First-principles data

the hcp Ru(0001) / Pnma Ru2Si(010) junction (listed from the bottom up, matched at 12:2 surface cells, strained by up to 2.6%, each crystal's close-packed rows turned from the last one's by 5°) was studied in PBEsol + Landauer transport (remark: the same calculation in r2SCAN missed its lab check on sharp joins of pure metals; an idealized interface), where its specific resistance equals 1.12 fΩ m², its mean electron reflection probability (incident from the lower Ru) equals 70.4 %, its mean electron reflection probability (incident from the upper Ru2Si) equals 39.9 % and its Landauer conductance per area equals 0.4907 ×10¹⁵ S/m².